Computed values

crystal  space group  theory  result
ordered Mo0.5W0.5O2Cl2  Pm, #6  r2SCAN+rVV10  volumetric mass density 3.407 g/cc; mean nearest-neighbor separation 1.960 Å; lattice constant a 3.888 Å; cell parameter along the b axis 7.936 Å; length of lattice vector c 7.672 Å; interaxial angle β in the conventional cell 90.07 deg
ScCdGa intermetallic  P-6m2, #187  r2SCAN  volumetric mass density 6.427 g/cc; mean nearest-neighbor separation 2.788 Å; lattice constant a 4.563 Å; length of lattice vector c 3.255 Å; average distance from the Cd site to its 3 nearest neighbors 2.634 Å